| Compound | Symmetry | Case | Theory | Remark | Result |
|---|---|---|---|---|---|
| gaseous SnCl3(NCO)⁻ | - | doublet, anion of: trichloro(isocyanato)tin | ωB97X-D3(BJ) | - | zero-point energy 0.431 eV; lowest harmonic wavenumber 24 cm-1; highest harmonic wavenumber 2305 cm-1 |
| hydroxyl-covered monoclinic HfO2(-111) with OH densities of 2.3 nm⁻² (terminal) and 2.3 nm⁻² (bridging) | - | C atom (in C12H15HfO; bonded to 3 H and C; one of 2 alike) of the adsorbed product of the step O-Hf(MeCp)2(OMe)* + H2O → O-Hf(MeCp)2(OH)* + MeOH (earlier: Hf(MeCp)2Me(OMe) binds at O-H and loses Me as CH4), adsorbate coverage of 0.76 per nm² | HSE06 ΔSCF on r²SCAN+rVV10 geometries | its lab check passed, but had no case like this; the product may have lower forms | core-level C 1s binding energy (from the vacuum level of the adsorbate-free surface, calibrated to one measured line) 290.37 eV |
| reduced-density amorphous InGaZnO4 (ρ = 5.53 g cm⁻³) | - | mean spectrum of 8 random O atoms, defect-free, melt-quenched sample 1, broadened by 1 eV, energy scale aligned to the experimental peak of ZnO | r²SCAN with half a core hole | not checked against measurements; a learned potential made the glass | peak cross-section of the O K-edge absorption (1st of 2 peaks) 0.95 Mb; peak cross-section of the O K-edge absorption (2nd of 2 peaks) 0.86 Mb |
| Hf0.5Zr0.5O2, polar orthorhombic phase (Pca21) | - | coherently strained (011) film, -1% biaxial, disorder represented by one Hf16Zr16O64 quasirandom cell, single ferroelectric domain, 1-axis long, 3-axis parallel to the fluorite-referenced polarization | r²SCAN+rVV10 | not checked against measurements | piezoelectric constant d33,f of a clamped film (along its normal) -1.44 pm/V |
| zirconium silicate | I4_1/amd, no. 141 | H interstitial, charge -1, atom: Zr with 8 O at 2.13 to 2.29 Å, 4.1 Å from the defect | PBEsol ΔSCF on r²SCAN geometries | such values missed their lab check, which had only other elements | core-level Zr 3d binding-energy shift (relative to the perfect crystal) -0.52 eV |
| reaction chd* → cyclo[CH2CHCHCHCHCH]* + H* on Al-terminated γ-TiAl(110) | - | chd: 1,3-cyclohexadiene | harmonic transition-state theory on rev-vdW-DF2 | this method missed its lab check on barriers | log10 of the forward rate constant in s⁻¹ (200 °C) 5.8; log10 of the forward rate constant in s⁻¹ (300 °C) 6.9; log10 of the forward rate constant in s⁻¹ (400 °C) 7.7; log10 of the backward rate constant in s⁻¹ (300 °C, per site at unit coverages) 4.2; log10 of the reaction probability per collision from the gas (300 °C) -3.8 |
| indium arsenide | - | vacant As lattice site, defects of charge +1 at 1 × 10²⁰ cm⁻³, no scattering by free electrons or holes | r²SCAN + T-matrix and Boltzmann transport | this method missed its lab check on dopants that give free carriers; the defect's scattering is probably a little low; the host's gap nearly or wholly closes in this functional; a lower structure may have been missed; this charge state may not be the stable one | lattice thermal conductivity at 300 K (free paths limited by boundaries to 20 nm) 2.18 W/(m K); lattice thermal conductivity at 300 K (free paths limited by boundaries to 100 nm) 3.41 W/(m K); lattice thermal conductivity at 300 K (free paths limited by boundaries to 1000 nm) 5.07 W/(m K) |
| bare tungsten(110) | - | reaction Ru(EtCp)2 → C14H17Ru* + H* (by C-H scission; Ru(EtCp)2 = bis(ethylcyclopentadienyl)ruthenium) at a full inhibitor layer of bis(dimethylamino)dimethylsilane (bound by SiMe2(NMe2)2 → SiC4H12N* + C2H6N*; 1.3 per nm²), less one molecule per cell,, surface cell area 1.48 nm² | optB88-vdW//r²SCAN+rVV10 | not checked against measurements | transition-state energy (relative to the separated reactants) -2.09 eV; activation barrier (from the adsorbed state) 0.67 eV; shift of the transition-state energy by the inhibitor (inhibited less uninhibited surface, each at its best site) 1.03 eV; reaction energy (from the separated reactants to the adsorbed products) -2.98 eV |
| gas-phase reaction Zr(NMe2)3(dmae) → Zr(NMe2)3 + dmae | - | dmae: 2-dimethylaminoethoxo | a collision-limit estimate on PBE0-D3(BJ) | not checked against measurements | log10 of an upper bound on the high-pressure rate constant in s⁻¹ (200 °C) -31.9; log10 of an upper bound on the high-pressure rate constant in s⁻¹ (300 °C) -22.7; log10 of an upper bound on the high-pressure rate constant in s⁻¹ (400 °C) -16.2 |
| reaction Ti(CH3CH(CH3)O)3N* + H* → Ti(CH3CH(CH3)O)2N* + CH3CH(CH3)OH* on N/Ti-terminated TiN(100) | - | - | optB88-vdW//rev-vdW-DF2 | the same calculation in rev-vdW-DF2 missed its lab check; the saddle is only one stage's, and another may be higher; DFT didn't follow the whole path | activation barrier from the separately adsorbed reactants 1.31 eV |
| an adlayer of CO on Si-terminated ZrSi2(021) (axes c < a < b) | - | 0.92 nm² cell | RPBE//rev-vdW-DF2 | not checked against measurements | mean adsorption energy per adsorbate (negative if bound) (1.1 per nm²) -0.70 eV; mean adsorption energy per adsorbate (negative if bound) (4.4 per nm²) -0.68 eV; mean adsorption energy per adsorbate (negative if bound) (6.6 per nm²) -0.66 eV; mean adsorption energy per adsorbate (negative if bound) (8.7 per nm²) -0.46 eV; mean adsorption energy per adsorbate (negative if bound) (10.9 per nm²) -0.28 eV |
| Co(CO)* on Co/Si-terminated CoSi2(110) | - | - | optB88-vdW//rev-vdW-DF2 | the same calculation in rev-vdW-DF2 missed its lab check | formation energy (against Co(s), CH4(g), H2O(g) and H2(g)) 0.08 eV |
| a free-standing (101) film of 6 cation layers cut from polar orthorhombic (Pca21) ZrO2 | - | polar axis c, bare | r²SCAN on r²SCAN+rVV10 geometries | not checked against measurements; it may have no barrier to the lower form; only metastable | vacuum level at the polarization's positive face minus that at its negative face -1.49 eV |
| decomposition of adsorbed CHCC to adsorbed CH and adsorbed C2 on Al/Ir-terminated IrAl(110) | - | - | optB88-vdW//rev-vdW-DF2 | not checked against measurements | reaction energy (each species adsorbed separately) -0.18 eV |
| bare Cu(111) | - | ordered monolayer of the phosphonic acid C11H26NO3P (R-PO(OH)2 → RPO3H* + ½ H2, R = 11-aminoundecyl), 5.21 molecules per nm², 2 per cell | optB88-vdW on rev-vdW-DF2 geometries | not checked against measurements; noisy by about 0.05 eV | work function of the uncoated surface 5.09 eV |
| PtAl | P213 | - | RPBE + defect scattering theory | not checked against measurements; this defect holds the excess only above a site fraction of about 6e-06 at 400 °C; only the initial slope, as a whole at.% may add far less; may not be converged with the cell's size | residual resistivity per at.% of excess Al (dilute limit, with Al on Pt's site as the compensating defect) 31.7 μΩ cm |
| amorphous In-Ga-O with In:Ga = 2:1 | - | O atom (bonded to 4 In; 3.19 Å from the defect) at an O vacancy holding two H (charge 0; as two H on metals; the missing O was bonded to 4 In; nearest metals In at 2.1 Å, In at 2.2 Å, In at 2.6 Å, In at 2.6 Å and In at 3.5 Å) | r²SCAN | such values missed their lab check; a learned potential made the glass | quadrupole coupling C_Q of ¹⁷O 2.60 MHz; field-gradient asymmetry η 0.39 |
| the gas-phase reaction SiH3(NEt2) + H2O → SiH2(NEt2)(OH) + H2 | - | - | ωB97M(2)//PBE0-D3(BJ) | not checked against measurements; the barrier from the reactants' complex may be much higher | activation enthalpy at 298 K (one step, from separated reactants) 128.6 kJ/mol |
| gaseous Cu(allyl) | - | name: (allyl)copper | binary-encounter-Bethe (BEB) theory on Hartree-Fock orbitals with an ωB97M-V threshold | not checked against measurements; Hartree-Fock's electronic state may differ from DFT's | total electron-impact ionization cross section at 8 eV 0.0518 Å²; total electron-impact ionization cross section at 10 eV 0.531 Å²; total electron-impact ionization cross section at 12 eV 1.06 Å²; total electron-impact ionization cross section at 15 eV 2.11 Å²; total electron-impact ionization cross section at 20 eV 4.09 Å²; total electron-impact ionization cross section at 30 eV 7.04 Å² |
| copper dialuminide (111) surface | I4/mcm, no. 140 | outer planes as cut: Al/Cu2/Al/Al2 at depths of 0.0/0.2/0.4/1.0 Å, axes: 6.0 × 6.0 × 4.9 Å | optB88-vdW//rev-vdW-DF2 | not checked against measurements | surface energy (at mid-range chemical potentials) 1.24 J/m² |
| neutral Zr atom interacting with a neutral Nb atom in vacuum | - | pair energy minus the sum of the isolated-atom energies, lowest state found | scalar-relativistic CCSD(T) | not checked against measurements | interaction energy (1.8 Å apart) -1.228 eV |
| rhodium metal | Fm-3m, no. 225 | randomly distributed O interstitials, 12.0 defects per 100 lattice sites | PBEsol | - | density 11.8 g/cm³; volume change from the perfect crystal with as many sites (uncertain by 0.5 points or more) 9.7 % |
| Mo(110), with half a layer of O in threefold hollows (2×1) | - | surface Mo atom (bonded to O and 10 Mo, and to N of the adsorbate; 0.9 Å below the adsorbate-free surface's top heavy atom) beside reacted Ta(NMe2)5 (split into C8H24N4Ta (on Mo and O) and C2H6N (on Mo)), coverage 0.89 per nm² | r²SCAN ΔSCF on r²SCAN+rVV10 geometries | its lab check passed, but had no case like this; other products may be lower | core-level Mo 3d5/2 binding energy (from the Fermi level, calibrated to one measured line) 228.15 eV; core-level Mo 3d5/2 binding-energy shift (relative to the substrate's own line) 0.25 eV; initial-state part of the Mo 3d5/2 shift (relative to the substrate's own line) 0.40 eV; final-state (screening) part of the Mo 3d5/2 shift (relative to the substrate's own line) -0.15 eV |
| Al6Re | Cmcm, no. 63 | O interstitial | r²SCAN + defect scattering theory | not checked against measurements; only the initial slope, as a whole at.% may add far less | residual resistivity in the dilute limit (averaged over directions) 19.2 μΩ cm per at.%; residual resistivity in the dilute limit (along a) 36.3 μΩ cm per at.%; residual resistivity in the dilute limit (along b) 10.4 μΩ cm per at.%; residual resistivity in the dilute limit (along c) 10.8 μΩ cm per at.% |
| Ni(NH2) + I channel of gas-phase NiI(NH2) dissociation | - | - | B2GP-PLYP-D3(BJ)//ωB97X-D3(BJ) | not checked against measurements; spin-contaminated; an electronic state is unsure | bond dissociation energy at 0 K 3.46 eV |
| [SnF5(H2O)]- (solvent: water) | - | singlet octahedral complex | ωB97M-V/SMD//B3LYP-D4 with no outer waters | - | lowest Wiberg bond order from Sn to F 0.48; highest Wiberg bond order from Sn to F 0.49; Wiberg bond order from Sn to water 0.31 |
| lone ruthenium atom on a free-standing one-layer 1T-TiS2 membrane with two S vacancies, one in each face and as near each other as possible | - | as adsorbed | r²SCAN+rVV10 | this method missed its lab check | distance from the sheet's mid-plane 1.56 Å |
| amorphous SiO2 surface with an OH density of 4.1 nm⁻² | - | reaction O-H* + MoO2Cl2 → O-MoO2Cl* + HCl at a full inhibitor layer of (dimethylamino)trimethylsilane (bound by SiMe3(NMe2) + H* → SiC3H9* + C2H7N; 2.8 per nm²), in-plane cell area 1.45 nm², pressure of the gas 10 Pa | transition-state theory on ωB97M-V//r²SCAN+rVV10 | not checked against measurements; one patch of a glass that a learned potential made; the slab has a lower form; with estimated vibrations | log10 of the net rate per site in s⁻¹, ignoring competing reactions (250 °C) -7.4; log10 of the net rate per site in s⁻¹, ignoring competing reactions (400 °C) -6.0; log10 of the net rate per site in s⁻¹, ignoring competing reactions (550 °C) -5.1 |
| wurtzite GaN | P63mc | interstitial B, charge +3, no free-carrier scattering, averaged over directions | r²SCAN + T-matrix and Boltzmann transport | this method missed its lab check on dopants that give free carriers; the defect's scattering is probably a little low | threshold defect concentration (lowering the lattice thermal conductivity at 300 K by 10%) 1.6e+18 cm⁻³; threshold defect concentration (lowering the lattice thermal conductivity at 300 K by 50%) 2.6e+19 cm⁻³ |
| *CH3C(CH3)O → *CH3CCH3 + *O on C54-TiSi2(111) (Si-terminated) | - | - | optB88-vdW//rev-vdW-DF2 | the same calculation in rev-vdW-DF2 missed its lab check | activation barrier from the adsorbed reactant 0.48 eV; energy of the transition state relative to the gas-phase reactant -0.75 eV |
| tetragonal (P4mm) PbTiO3(001) sandwiched between short-circuited Ag(001) electrodes | - | 17 cation planes thick, ending in TiO2, fcc Ag strained to fit the film, abrupt single-domain model, planes counted from the interface that the polarization points away from | r²SCAN+rVV10 | not checked against measurements; the electrode is strained by up to 5.0% | density of states at the Fermi level in cation plane 13 0.57 per eV per cation; density of states at the Fermi level in cation plane 14 0.0097 per eV per cation; density of states at the Fermi level in cation plane 15 1.4 per eV per cation; density of states at the Fermi level in cation plane 16 0.021 per eV per cation; density of states at the Fermi level in cation plane 17 1.6 per eV per cation |
| the reaction Ir(C2H4)2(Cp)* → Ir(C2H4)2* + (Cp)* on Ir(111) | - | - | optB88-vdW//rev-vdW-DF2 | this method puts whole depositions too far uphill | reaction energy (each species adsorbed separately) -2.58 eV |